r2SCAN predicts that a Hg substitutional on In (Hg(In)) in cubic indium(III) phosphide (No. 216) (lowest formation energy configuration for each q) has an elastic dipole P at charge -1, Fermi level at the valence band maximum, with Pij = P δij (positive for expansion of the host) of -0.4 eV.
HSE06 predicts that Ti on Zn's site in zinc-blende ZnS (F-43m) (in its lowest form at each charge) (remark: not checked against measurements) has an elastic dipole P at charge +2, Fermi level at the valence band maximum, with Pij = P δij (positive for expansion of the host) of 6.2 eV.
HSEsol predicts that an Os substitutional (Os(Ge)) in germanium-I (lowest formation energy configuration for each q) has a one third of the trace of the isotropic elastic dipole tensor, Tr(P)/3, in the 0 charge state (positive if the defect expands the lattice) of -1.7 eV.